With the study of adsorption in HSE06 (starting from r2SCAN's structures), we obtain for Ba₃Ag₁₁(123) in Immm a HSE06 adsorption energy of S of -1.704 eV.

With the study of adsorption in HSE06 (starting from r2SCAN+rVV10's structures), we obtain for the (101) surface of Mg2AuInTe4 in I-42m a HSE06 adsorption energy of S of 0.17 eV.